Simulation summary

At the LAK level, tetragonal CoNiCuAl (No. 99) shows a calculated E$_{g}$ of 0.0 eV.
At the GGA-PBE level, hexagonal VW$_{4}$N$_{5}$ (No. 187) ((0001) plane strained biaxially by -2.25%, remaining dimensions unchanged) shows a mean nearest-neighbour (NN) spacing of 2.136 Å, a shortest bond length from N to its first coordination sphere of 2.080 Å and a first-shell N bond distance (max.) of 2.203 Å.
At the GGA-PBEsol level, tetragonal AgScF$_{4}$ (No. 123) (under 4 GPa) shows a relative change in volume ΔV/V$_{0}$ of -6.038 %.
According to SevenNet-0 (machine-learned potential), rhombohedral NaLiAs$_{2}$F$_{12}$ (No. 166) has a ΔH$_{f}$ of -2.3 eV per atom.